First-principles data

When a (110)-oriented surface of intermetallic CaNiGa₂ in Cmcm, orthorhombic (3.7 Å film) is calculated with r2SCAN meta-GGA, the mean distance to the nearest neighbour is 2.406 Å, the distance between the film's outermost nuclei is 2.574 Å and the shortest distance between two atoms is 2.275 Å.
When a sheet of ZrTiS₂Se₂ in P2/m, monoclinic (2 layers) is calculated with r2SCAN+D3(BJ), the mean distance to the nearest neighbour is 2.509 Å, the height between the outermost atoms is 9.218 Å and the mean spacing of the layers is 5.988 Å.
When a (100)-oriented surface of intermetallic LaIrAuGa₂ in P4/nmm, tetragonal (8.6 Å film) is calculated with r2SCAN meta-GGA, the mean distance to the nearest neighbour is 2.611 Å, the distance between the film's outermost nuclei is 7.556 Å and the shortest distance between two atoms is 2.419 Å.
We ran DFT (PBEsol) on a (100) film of Ta₄N₅ (tantalum nitride) (about 14 Å thick, with C for the outermost N) and found that its mean distance to the nearest neighbour is 2.054 Å, its height between the outermost atoms is 13.23 Å and its distance from a replaced site to the nearest atom of the rest of the film is 2.150 Å.
When a (100)-oriented surface of intermetallic VCoPtPd in I4̄m2, tetragonal (3.7 Å film) is calculated with DFT (PBEsol) (remark: doubtful), the mean distance to the nearest neighbour is 2.455 Å, the distance between the film's outermost nuclei is 2.585 Å and the shortest distance between two atoms is 2.391 Å.
We ran r2SCAN meta-GGA on a (100)-oriented surface of Ca₄PbTe₅ (calcium lead telluride) in I4/mmm, tetragonal (4.5 Å film) and found that its mean distance to the nearest neighbour is 3.013 Å, its distance between the film's outermost nuclei is 2.963 Å and its shortest distance between two atoms is 2.981 Å.
When a (001)-oriented surface of Pd₂Ge₃ (palladium germanide) in Pnma, orthorhombic (6.3 Å film) is calculated with r2SCAN meta-GGA, the mean distance to the nearest neighbour is 2.477 Å, the distance between the film's outermost nuclei is 5.702 Å and the shortest distance between two atoms is 2.459 Å.
When the (11-20) surface of BaNi3 in R-3m (4.1 Å film) is calculated with r2SCAN meta-GGA, the mean distance to the nearest neighbour is 2.455 Å, the distance between the film's outermost nuclei is 2.559 Å and the shortest distance between two atoms is 2.287 Å.
We ran r2SCAN meta-GGA on a (110)-oriented surface of intermetallic Ta₃Nb₅ in P4/mmm, tetragonal (9.3 Å film) and found that its mean distance to the nearest neighbour is 2.758 Å, its distance between the film's outermost nuclei is 6.886 Å and its shortest distance between two atoms is 2.720 Å.
When a (101)-oriented surface of intermetallic GdAg₂ in I4/mmm, tetragonal (13.7 Å film) is calculated with DFT (PBEsol), the mean distance to the nearest neighbour is 2.926 Å, the distance between the film's outermost nuclei is 12.05 Å and the shortest distance between two atoms is 2.831 Å.
We ran DFT (PBEsol) on a (101)-oriented surface of TbCuSb₂ (terbium copper antimonide) in P4/nmm, tetragonal (7.8 Å film) and found that its mean distance to the nearest neighbour is 2.735 Å, its distance between the film's outermost nuclei is 6.997 Å and its shortest distance between two atoms is 2.512 Å.
We ran r2SCAN+D3(BJ) on a sheet of Nb2Sn3S6Se4 in Cm (2 layers) and found that its mean distance to the nearest neighbour is 2.510 Å, its height between the outermost atoms is 9.159 Å and its mean spacing of the layers is 5.957 Å.
When a (010)-oriented surface of Pb₄S₃Se in P2₁/m, monoclinic (6.3 Å film) is calculated with HSE06 hybrid DFT, the mean distance to the nearest neighbour is 2.656 Å, the distance between the film's outermost nuclei is 4.312 Å and the shortest distance between two atoms is 2.491 Å.
When the (100) surface of TbAgTe2 in P-421m (3.5 Å film) is calculated with DFT (PBEsol) (remark: not the ground state), the mean distance to the nearest neighbour is 2.719 Å, the distance between the film's outermost nuclei is 2.942 Å and the shortest distance between two atoms is 2.598 Å.
We ran r2SCAN meta-GGA on a (100)-oriented surface of intermetallic Au₅Ag₂Cu in I4/mmm, tetragonal (6.0 Å film) and found that its mean distance to the nearest neighbour is 2.796 Å, its distance between the film's outermost nuclei is 4.160 Å and its shortest distance between two atoms is 2.716 Å.
We ran r2SCAN meta-GGA on a (110)-oriented surface of intermetallic CaHf₄Zn₅ in P4/mmm, tetragonal (7.0 Å film) and found that its mean distance to the nearest neighbour is 2.814 Å, its distance between the film's outermost nuclei is 5.680 Å and its shortest distance between two atoms is 2.720 Å.
When the (100) surface of Al5PSb4 in I-4 (14.2 Å film) is calculated with DFT (PBEsol), the mean distance to the nearest neighbour is 2.531 Å, the distance between the film's outermost nuclei is 13.53 Å and the shortest distance between two atoms is 2.379 Å.
When a (001)-oriented surface of intermetallic RhNi₄Cu₄ in I4/mmm, tetragonal (5.3 Å film) is calculated with DFT (PBEsol), the mean distance to the nearest neighbour is 2.469 Å, the distance between the film's outermost nuclei is 3.595 Å and the shortest distance between two atoms is 2.460 Å.
We ran r2SCAN meta-GGA on the (010) surface of AgCu9 in C2/m (7.2 Å film) and found that its mean distance to the nearest neighbour is 2.482 Å, its distance between the film's outermost nuclei is 5.838 Å and its shortest distance between two atoms is 2.445 Å.
When a sheet of Sc₂CF₂ in P3̄m1, trigonal (1 layer) is calculated with HSE06+D3, the mean distance to the nearest neighbour is 2.213 Å, the height between the outermost atoms is 4.790 Å and the lattice constant a is 3.262 Å.
When a (110)-oriented surface of intermetallic BaSr₂Zn in P4mm, tetragonal (5.7 Å film) is calculated with r2SCAN meta-GGA, the mean distance to the nearest neighbour is 3.450 Å, the distance between the film's outermost nuclei is 3.116 Å and the shortest distance between two atoms is 3.167 Å.
We ran HSE06 hybrid DFT on the (110) surface of Fr2TlRhF6 in Fm-3m (9.8 Å film) and found that its mean distance to the nearest neighbour is 2.260 Å, its distance between the film's outermost nuclei is 9.093 Å and its shortest distance between two atoms is 1.957 Å.
We ran HSE06 hybrid DFT on the (11-20) surface of KLuO2 in R-3m (10.1 Å film) and found that its mean distance to the nearest neighbour is 2.287 Å, its distance between the film's outermost nuclei is 9.063 Å and its shortest distance between two atoms is 2.078 Å.
We ran DFT (PBEsol) on a (001)-oriented surface of rock-salt CeSb (6.3 Å film) and found that its mean distance to the nearest neighbour is 3.135 Å, its distance between the film's outermost nuclei is 3.394 Å and its shortest distance between two atoms is 3.135 Å.